First-principles data

Within PBEsol, the polar Pca2₁ phase of Hf0.5Zr0.5O2 with 6.25 cat.% Al and compensating vacancies on 1.56% of O sites ((001) film, +2% biaxial strain, one Hf15Zr15Al2O63 SQS) (remark: not checked against measurements) is found to have a mean static dielectric constant at fixed strain of 28.5, an εzz^S (static, z along the film normal) of 30.7, an average high-frequency dielectric constant ε∞ of 5.19, a static relative permittivity εr along the long axis a at constant strain of 22.3, a static dielectric tensor component ε22 at constant strain of 32.5 and a low-frequency dielectric constant along [001], the polar axis, at constant strain of 30.7. Within r2SCAN-D4//ωB97X-D3(BJ), the process ZnCl(OAc)(g) + e⁻ → ZnCl(g) + OAc⁺(g, rearranged) + 2e⁻ (remark: not checked against measurements) is found to have an Eth (thermochemical, 0 K) of 12.03 eV. the 8-formula-unit perovskite SrTiO3 cell containing 1 Mg and 2 Nb in place of Ti atoms (space group P1, fully optimized lattice, most stable atomic arrangement found) was studied in HSE06 on r2SCAN+rVV10 geometries (remark: not checked against measurements; its symmetry isn't settled), where its computed bandgap energy equals 3.46 eV. the Si-terminated MoSi2(10-11) slab (hexagonal bulk structure) with SiH2Br adsorbed was studied in rev-vdW-DF2 (remark: this method missed its lab check; some starts fell apart, so it may be short-lived), where its formation energy relative to SiH4(g), HBr(g) and H2(g) equals -1.54 eV. one Al atom on unsupported monolayer 1H-MoS2 with a 21.8° tilt boundary of pentagon-heptagon pairs, S-S bonded was studied in r2SCAN+rVV10 (remark: not checked against measurements; the highest hop lies on one face, not in the crossing; leaving the opening costs more), where its out-of-plane migration barrier through the layer, starting at the deepest site equals 1.74 eV. the BH3 adsorption complex on fully NH-terminated TiN(111), the NH sitting in the following N layer positions (molecular adsorbate, areal density 1.08 nm⁻²) was studied in rev-vdW-DF2 (remark: not checked against measurements; an idealized termination; a bond of the surface opens), where its adsorption energy with respect to 1/2 B2H6(g) equals -0.29 eV. Within PBE0-D3(BJ)//ωB97X-D3(BJ), the dissociation of VO2Br into VO2 and Br in the gas phase (remark: not checked against measurements) is found to have a bond cleavage energy at 0 K of 3.55 eV. Within HSE06 ΔSCF on r2SCAN geometries, interstitial H in bixbyite In2O3 in Ia-3 (charge +1, atom: O with 1 H at 0.99 Å, 4 In at 2.24 to 2.68 Å and 1 O at 2.60 Å, 1.0 Å from the defect) (remark: such values missed their lab check; r2SCAN's shift here is over 25% off that measured for like bonds) is found to have a binding-energy shift of the O 1s photoemission peak from its position in the defect-free material of 2.27 eV. The point defect Ti_Zr in HfZrO4 in Cmmm was studied in r²SCAN, where its nearest-neighbour Ti–O distance, charge state +1 equals 1.87 Å, its distance of the Ti atom from the lattice site, charge +1 equals 0.20 Å, its nearest-neighbour Ti–O distance, charge state -2 equals 2.14 Å and its distance of the Ti atom from the lattice site, charge -2 equals 0.01 Å. The band of the rock of SiH3 bonded to Ge (2 modes per cell) at the reacting site after the step Si2H6(g) → SiH3* + SiH3* (at the two atoms of one dimer (bare Si and bare Ge)) on Si (001) (2×1 phase, H-capped elsewhere) (2.4 nm² surface cell) was studied in rev-vdW-DF2 (remark: not checked against measurements; the product may have lower forms), where its IIR per cell (E ⊥ surface) equals 0.0 km/mol. Within scalar-relativistic r2SCAN, an isolated pair of neutral C and K atoms (lowest electronic state found, positive if the K end is positive) is found to have a dipole at 0.1 Å internuclear separation of 2.40 D, a dipole at 0.125 Å internuclear separation of 2.11 D, a dipole at 0.15 Å internuclear separation of 1.80 D, a dipole at 0.2 Å internuclear separation of 1.35 D, a dipole at 0.25 Å internuclear separation of 1.11 D and a dipole at 0.3 Å internuclear separation of 0.90 D. The step edge parallel to [1-11] between (110) terraces of WSi2 (C11b structure, unreconstructed, one layer high, from the vicinal (2 1 -1) surface with terraces 5.9 Å wide, second lowest-energy edge termination in PBEsol at midway chemical potentials, whose least coordinated atom is Si with 5 neighbours, with 1 more Si atom per period than the crystal and its terraces would have) was studied in r2SCAN+rVV10 on rescaled PBEsol geometries (remark: such dipoles came out smaller than the few measured ones), where its step dipole per period along the edge (positive values lower the work function) equals -0.667 D.